Computed values

| formula | system | method | remark | isotropic hyperfine parameter a for ²⁷Al [MHz] | ²⁷Al dipolar hyperfine coupling b (A_∥ = a_iso + 2b) [MHz] |
|---|---|---|---|---|---|
| w-AlN | C_N–C_N center, charge +1, spin 1/2, about Cs symmetry, nucleus: Al with 3 N at 1.89 Å and 2 C at 1.94 to 2.30 Å, 1.94 Å from the atom with the most spin | r2SCAN on HSE06 geometries | this charge is never the stable one; the isotropic part lacks core polarization | -9.62 | -0.60 |